First-principles data

tetragonal SrIr4P3 (space group P4/mmm, tetragonal); r2SCAN; NN Ir–P separation 2.32 Å; NN Sr–P separation 3.26 Å
hexagonal DyZnTl (space group P63/mmc, hexagonal); r2SCAN; L* (CIELAB colour) 75; CIELAB a* 6; yellowness (b*) -1; metric chroma C*ab 6
Mg5Pd6Pt (space group Immm); r2SCAN; single-crystal elastic constant C11 182 GPa; single-crystal elastic constant C12 107 GPa; single-crystal elastic constant C13 83.3 GPa; single-crystal elastic constant C22 139 GPa; single-crystal elastic constant C23 110 GPa; single-crystal elastic constant C33 169 GPa
tetragonal KNaSeO4 (space group I-4, tetragonal); r2SCAN; average atomic basin volume of potassium from Bader analysis 22.0 Å^3; average atomic basin volume of sodium from Bader analysis 9.5 Å^3; average atomic basin volume of selenium from Bader analysis 8.6 Å^3; average atomic basin volume of oxygen from Bader analysis 20.6 Å^3